{"compound": "a 4-layer stack of BN in Ab Bc Ca Ab stacking", "system": "sites lettered from the bottom, anions in capitals", "method": "DFT-LDA", "remark": "not checked against measurements", "⟨φ⟩_2 − ⟨φ⟩_1 (layer averages of the electrostatic potential at the atoms, numbered from the lowest layer) [mV]": 163.2, "⟨φ⟩_3 − ⟨φ⟩_2 (layer averages of the electrostatic potential at the atoms, numbered from the lowest layer) [mV]": 147.5, "⟨φ⟩_4 − ⟨φ⟩_3 (layer averages of the electrostatic potential at the atoms, numbered from the lowest layer) [mV]": 131.3}
{"compound": "4-layer stack of InSe in AbbA BaaB AccA CaaC stacking", "system": "sites lettered from the bottom, anions in capitals", "method": "DFT-LDA", "remark": "not checked against measurements", "⟨φ⟩_2 − ⟨φ⟩_1 (layer averages of the electrostatic potential at the atoms, numbered from the lowest layer) [mV]": 22.8, "⟨φ⟩_3 − ⟨φ⟩_2 (layer averages of the electrostatic potential at the atoms, numbered from the lowest layer) [mV]": -15.6, "⟨φ⟩_4 − ⟨φ⟩_3 (layer averages of the electrostatic potential at the atoms, numbered from the lowest layer) [mV]": -18.5}
{"compound": "a 3-layer stack of GaSe in AbbA BccB CbbC stacking", "system": "sites lettered from the bottom, anions in capitals", "method": "rev-vdW-DF2 with spin-orbit coupling", "remark": "not checked against measurements", "⟨φ⟩_2 − ⟨φ⟩_1 (layer averages of the electrostatic potential at the atoms, numbered from the lowest layer) [mV]": -14.8, "⟨φ⟩_3 − ⟨φ⟩_2 (layer averages of the electrostatic potential at the atoms, numbered from the lowest layer) [mV]": -10.4}
{"compound": "a 5-layer stack of WS2 in AbA BcB AbA BcB CbC stacking", "system": "sites lettered from the bottom, anions in capitals", "method": "DFT-LDA", "remark": "not checked against measurements", "⟨φ⟩_2 − ⟨φ⟩_1 (layer averages of the electrostatic potential at the atoms, numbered from the lowest layer) [mV]": -65.6, "⟨φ⟩_3 − ⟨φ⟩_2 (layer averages of the electrostatic potential at the atoms, numbered from the lowest layer) [mV]": 76.9, "⟨φ⟩_4 − ⟨φ⟩_3 (layer averages of the electrostatic potential at the atoms, numbered from the lowest layer) [mV]": -78.4, "⟨φ⟩_5 − ⟨φ⟩_4 (layer averages of the electrostatic potential at the atoms, numbered from the lowest layer) [mV]": -12.9}